Calculated properties

formula	symmetry	system	theory	remark	result
gas-phase abstraction Rh(MeCp)(chd) + H → Rh(cyclo[CH2CHCHCHCHCH])(MeCp) + H2	-	chd: 1,3-cyclohexadiene	PBE0-D3(BJ)//ωB97X-D3(BJ)	the same calculation in ωB97M-V missed its lab check on transition metals' reaction enthalpies	heat of reaction ΔH at 298 K -79.7 kJ mol⁻¹
reactant complex of the gas-phase oxygen transfer NbCp(CO)3 + N2O → NbOCp(CO)3 + N2	-	singlet	ωB97X-D3(BJ)	-	length of the N–O bond that is cleaved in the reaction 1.36 Å; N-O Mayer bond order (bond broken by the reaction) 1.02; Nb-O internuclear distance for the bond formed in going from reactants to products 2.14 Å; Mayer bond order of the Nb–O bond formed in the reaction 0.71
AlN (aluminum nitride)	-	Zr replacing Al neighboring Ge replacing Al, charge +1, spin 1/2, about Cs symmetry, nucleus: Al with 4 N at 1.85 to 1.90 Å, 3.2 Å from the atom with the most spin, mean of 2 alike	r2SCAN on HSE06 geometries	this charge is never the stable one	net spin within the atom's Voronoi cell 0.005 electrons
reactant complex (RC) for the ligand-exchange reaction IrH2F4 + AlH3 → IrH3F3 + AlH2F in the gas phase	-	doublet	ωB97X-D3(BJ)	-	Al-F internuclear distance for the bond formed in going from reactants to products 1.82 Å; Mayer bond order of the Al–F bond formed in the reaction 0.63
Si2N2O	Cmc21	Co on Si's site, charge 0, spin 5/2, about C1 symmetry, nucleus: N with 2 Si at 1.70 to 1.71 Å and 1 Co at 1.83 Å, 1.83 Å from the atom with the most spin	r2SCAN on HSE06 geometries	-	quadrupolar coupling constant CQ for nitrogen-14 -0.58 MHz; net spin within the atom's Voronoi cell 0.388 electrons
β-Ga2O3	C2/m	interstitial Fe, charge +3, 5 unpaired electrons, no free-carrier scattering, 1e20 defects/cm³, averaged over directions	r2SCAN + T-matrix and Boltzmann transport	this method missed its lab check on dopants that give free carriers; the defect's scattering is probably a little low; leaves out scattering by the defect's spin or reorientation	lattice thermal conductivity κL at 300 K with the defect modeled as a massless force-constant perturbation 12.2 W/m·K
MFM capacitor of tetragonal (P4mm) PbZr0.5Ti0.5O3 (001) with its Ni-terminated NiAl(001) top and bottom electrodes shorted	-	16 cation planes thick, ending in (Zr,Ti)O2 below and PbO above, ordered alloy, CsCl-type NiAl strained to fit the film, abrupt single-domain model	RPBE on r2SCAN+rVV10 geometries	not checked against measurements; carriers spilled into the film in r2SCAN+rVV10, so barriers and fields reflect a pinned band edge, not the interface; such voltages were far off in lab checks, mostly with the wrong sign	Vbi at D = 0 (top electron barrier minus bottom) 0.62 V
VN (vanadium nitride)	No. 187	vacancy-assisted Hf migration, on V's site, paired with a vacancy of V	r2SCAN meta-GGA	not checked against measurements; a structure wasn't relaxed in its final electronic state; activation energies built on it missed their lab check	migration barrier within the (001) plane 2.67 eV; Em (3D), upper bound 3.06 eV; E_saddle,max (solute hops) − E_min (solute–vacancy pair) 2.06 eV
Ta_Ni at the Σ3 (111)[1-10] STGB in CsCl-type NiAl	-	one solute atom per 0.57 nm²	RPBE	not checked against measurements	E_seg,min (from a substitutional site in bulk NiAl, negative if bound) -0.61 eV
α-cristobalite SiO2(101) with 4.9 single silanols per nm²	-	etch step (*O)3SiBr + HF(g) + H2O(g) → (*O)3SiF + HBr(g) + H2O(g) (HF replacing Br, with H2O as the proton's relay), 1.63 nm² cell	RPBE//r2SCAN+rVV10	r2SCAN+rVV10 missed its lab check on barriers; a higher saddle may lie on the way; a lower path may exist; the saddle covers only part of the step	reverse barrier height measured from the adsorbed product state 1.57 eV
a free-standing (010) film of 6 cation layers cut from polar orthorhombic (Pca21) HfO2	-	polar axis c, 2×1 cell, bare, doped with 1 La for Hf and 1 interstitial H per 53 Å² cell, dopants in the outermost cation layer at the face with the higher vacuum level before doping	r2SCAN+rVV10	not checked against measurements	layer-resolved mean bond-vector change on doping, cation layer 1 from the higher-E_vac face of the pristine film 0.32 Å; layer-resolved mean bond-vector change on doping, cation layer 2 from the higher-E_vac face of the pristine film 0.21 Å; layer-resolved mean bond-vector change on doping, cation layer 3 from the higher-E_vac face of the pristine film 0.08 Å; layer-resolved mean bond-vector change on doping, cation layer 4 from the higher-E_vac face of the pristine film 0.02 Å; layer-resolved mean bond-vector change on doping, cation layer 5 from the higher-E_vac face of the pristine film 0.01 Å; layer-resolved mean bond-vector change on doping, cation layer 6 from the higher-E_vac face of the pristine film 0.00 Å
interstitial O near the interface of Al2O3 on Ge(001)	-	0.1 Å into the amorphous Al2O3 from interface 2, the lower (001) face of Ge against Al2O3, bonded to 1 Al + 2 Ge at charge 0, bonded to 2 Ge at charge -2	TASK	one site in one model; includes a wider rearrangement of the stack; its rebonding leaves an atom further out short of a bond; the defect moves or rebonds away from this site; not converged with the cell's size; the same calculation in HSE06 missed its lab check	effective correlation energy U (negative for negative-U behavior), charge state -1 -1.65 eV
Si(100)-(2×1), with one Cl on each dimer atom	-	etch step (*Si)SiCl3 + *Si-Cl → *Si-*Si + SiCl4(g), where the two that stay were already bonded before the step (SiCl4 leaving, with a neighbour's Cl; once the site has reacted with 2 Cl2; Ge in place of one of the site's Si neighbours), 1.18 nm² cell	r2SCAN+rVV10	this method missed its lab check on barriers; includes the strain of a crowded layer; other bonds change too	activation energy from an intermediate 0.63 eV; Ea,rev (from the adsorbed products) 1.56 eV
amorphous oxide of In and Ga in the atomic ratio 1:5	-	O atom (bonded to 2 In and 1 Ga; 3.32 Å from the defect) at interstitial H (charge -1; as a hydroxyl; nearest metals Ga at 2.5 Å, Ga at 2.5 Å, Ga at 2.6 Å, Ga at 2.6 Å and Ga at 2.9 Å)	r2SCAN meta-GGA	such values missed their lab check; a learned potential made the glass; metals trap two of the electrons, and in HSE06 such forms are almost never as stable as charge +1; includes a lasting rearrangement of the glass	¹⁷O QCC (C_Q) 3.81 MHz; asymmetry parameter of the nuclear quadrupole interaction 0.62
reactant adduct of the vapor-phase abstraction step In(CH3)3 + O → In(CH2)(CH3)2 + OH	-	triplet	ωB97X-D3(BJ)	-	length of the C–H bond that is cleaved in the reaction 1.09 Å; C-H Mayer bond order (bond broken by the reaction) 0.96; O-H internuclear distance for the bond formed in going from reactants to products 2.85 Å; Mayer bond order of the O–H bond formed in the reaction 0.00
fcc Rh Σ3(112)[1-10] symmetrical tilt grain boundary with Pt solute	-	one solute atom per 0.71 nm²	RPBE	only its sign in r2SCAN was checked against measurements	solute-induced change in the work of separation per solute atom in the Rice-Wang model, solute staying where cleavage leaves it (negative = embrittling) -0.16 eV
low-density non-crystalline InGaZnO4 (mass density 5.53 g/cm³)	-	O atom (bonded to 2 In and 2 Zn; 3.65 Å from the defect) at an O vacancy holding two H (charge 0; as two H on metals; the missing O was bonded to 3 In and 1 Ga; nearest metals Ga at 1.9 Å, In at 2.3 Å, In at 2.4 Å, In at 2.8 Å and Zn at 3.3 Å)	LAK on r2SCAN geometries	such values missed their lab check; a learned potential made the glass; includes a lasting rearrangement of the glass	¹⁷O QCC (C_Q) -1.77 MHz
zinc blende aluminum phosphide	No. 216	interstitial H atom, charge -1	r2SCAN meta-GGA	-	d(H–Al) for the 2 closest Al atoms 1.93 Å; k_stretch(H–Al) for the 2 nearest Al atoms 0.2 eV/Å²; H–Al distance (3rd to 4th nearest Al atoms) 2.42 Å; k_stretch(H–Al) for the 3rd–4th nearest Al -1.0 eV/Å²; minimum hydrogen–phosphorus separation r_min 2.70 Å; radial force constant of the shortest H–P pair 1.8 eV/Å²
polar orthorhombic hafnium oxide	No. 29	Ta replacing Hf neighboring N replacing O, charge +1, at a 3-fold site of O, C1 symmetry, atom: the defect's N, with 1 Ta, 2 Hf and 4 O as neighbours	RPBE at r2SCAN's lattice	-	Einstein wavenumber ν̃_E in the stiffest direction with the remaining atoms held fixed 683 cm⁻¹
reaction H2O2* + O* → OOH* + OH* on Mo(110) precovered with 10.7 O per nm²	-	1.12 nm² cell	RPBE//rev-vdW-DF2	the layer has a lower arrangement that the search missed; the layer rearranges into a higher form than its reference, and a lower one may exist; only an estimate, as no saddle converged; the clean surface's value is doubtful	transition-state destabilization relative to the clean surface, both energies referenced to the gas (positive = less stable) 1.21 eV
HfZrO4 (HZO)	No. 7	Sr replacing Hf neighboring Mg replacing Hf, polar orthorhombic phase, Hf and Zr in alternate (001) planes, charge 0, atom: O with 1 O at 1.51 Å, 1 Mg at 1.99 Å, 1 Zr at 2.23 Å and 1 Sr at 2.90 Å, 2.0 Å from the defect	r2SCAN meta-GGA	-	QTAIM atomic charge of O in the ground state -0.76 e; change in O Bader charge relative to the perfect crystal 0.56 e
bare β-Si3N4(0001)	-	surface Si atom (bonded to 3 N, and to C of the adsorbate; 0.2 Å below the adsorbate-free surface's top heavy atom) beside intact adsorbed HfCp(NMe2)3, coverage 0.67 per nm²	PBEsol ΔSCF on r2SCAN+rVV10 geometries	its lab check passed, but had no case like this; the surface is metastable, as it has a lower form; partly dissociated, with a bond stretched by over 18%; at best metastable, as a reacted form is lower	EB(Si 2p3/2) (adsorbate-free surface E_vac = 0, calibrated to one experimental line) 106.65 eV; Si 2p3/2 binding energy shift relative to the substrate peak -0.08 eV
Hf2Si2O5N2 in the amorphous state	-	reaction Hf-O + NH3 → Hf-NH2 + H-O of one molecule with one Hf-O bond, at one 1.89 Å bond picked as typical, with the attacked Hf bonded to 3 O and 2 N, and the leaving O to 1 Si and 1 Hf at an angle of 157° to the bond	r2SCAN+rVV10	not checked against measurements; a learned potential made the glass; the search is unsure in glasses with a metal	encounter complex energy relative to the infinitely separated molecule and glass -0.67 eV
first transition state in aqueous cleavage of the Si-N bond of SiF3-NHSi(NH2)3 (cluster model of silicon nitride) by HF with H3O⁺	-	3 further explicit waters, etchant at 1 mol/L, its parts already together, associative path; at this point: Si-F forms and 2 H transfers	B3LYP-D4/C-PCM	-	length of the Si–N bond to the leaving group 1.680 Å; imaginary frequency magnitude 84 cm⁻¹; Si-F distance (forming bond) 2.507 Å; angle between the incoming and leaving groups at the reaction center 78 °
zircon (ZrSiO4)	-	N replacing O, net spin 1 μB at charge +2 and 0 μB at charge +1, in a metastable form at charge +2	HISS	one charge is never the lowest (negative U); the same atoms are lower as another defect; such barriers missed their lab check, and real ones can be far lower	Marcus barrier for hole capture in charge state +1 0.00 eV
wurtzite GaN	P63mc	W on Ga's site, charge +1, spin 1, about C3v symmetry, nucleus: Ga with 4 N at 1.93 to 1.99 Å, 3.16 Å from the atom with the most spin, mean of 3 alike	DD-PBE0 on HSE06 geometries	the isotropic part lacks core polarization	Fermi contact term for ⁶⁹Ga 67.6 MHz; ⁶⁹Ga anisotropic hyperfine parameter b (A∥ = a + 2b) 2.80 MHz
reaction Ru(PhEt)(chd)* + O* → Ru(PhEt)* + cyclo[CH(O)CH2CH2CHCHCH]* on Ru(10-11)	-	PhEt: ethylbenzene, chd: 1,3-cyclohexadiene	rev-vdW-DF2	this method missed its lab check; an adsorbed state has a lower form, perhaps behind a barrier; a lower path, on which other bonds change too, may exist; the path's real top is probably higher; only an estimate, as no saddle converged	activation barrier from reactants adsorbed at infinite separation 4.68 eV
Ir (iridium)	No. 225	Ir vacancy at the 60° 1/2⟨110⟩ dislocation, Burgers vector 1/2⟨110⟩, line along ⟨110⟩, glide plane (111), one defect per 8.1 Å of line	DFT (PBEsol)	-	distance of the lowest-energy site from the dislocation core centre 3.6 Å
W (tungsten)	No. 229	self-supporting film (orientation (110), thickness 1.12 nm), 5 atomic layers, with 7 N atoms/nm² adsorbed in an ordered layer on the top face, 300 K, current along [1-1-1]	RPBE on rescaled r2SCAN geometries	not checked against measurements	ballistic conductance per unit width at E − EF = -0.2 eV 11.4 G₀/nm; ballistic conductance per unit width at E − EF = -0.1 eV 11.8 G₀/nm; ballistic conductance per unit width at E − EF = +0.1 eV 11.3 G₀/nm; ballistic conductance per unit width at E − EF = +0.2 eV 11.9 G₀/nm
7-layer stack of BN in Ab Bc Ca Ab Bc Ca Ab stacking	-	sites lettered from the bottom, anions in capitals	optB86b-vdW	not checked against measurements; this method probably binds layers somewhat too strongly	interlayer binding energy per van der Waals gap 25.72 meV/Å²
V_O defect in the vicinity of the interface between HfO2/SiO2 and Si0.75Ge0.25(001) coherently strained to Si	-	0.3 Å into the Si0.75Ge0.25 from interface 1, the upper (001) face of Si0.75Ge0.25 against SiO2, total charge 0, reaction: Si-Si + H2S → Si-SH + H-Si	HSE06 hybrid DFT	one path at one site in one model; an end point may not be fully relaxed; more than one step, with one saddle converged; the path dips below its end; not checked against measurements	reverse barrier 0.55 eV
amorphous oxide of In and Zn in the atomic ratio 1:3	-	O atom (bonded to 1 In and 3 Zn; 2.96 Å from the defect) at an O vacancy with one H 3.9 Å away (charge -1; as H on metal; the missing O was bonded to 1 In and 3 Zn; the metals nearest to the vacant site are Zn at 1.5 Å, Zn at 1.7 Å, Zn at 1.8 Å, Zn at 2.6 Å and Zn at 2.9 Å)	r2SCAN meta-GGA	such values missed their lab check; a learned potential made the glass; metals trap two of the electrons, and in HSE06 such forms are almost never as stable as charge +1; the sign means little, as η is near 1	¹⁷O QCC (C_Q) -1.50 MHz; asymmetry parameter of the nuclear quadrupole interaction 0.99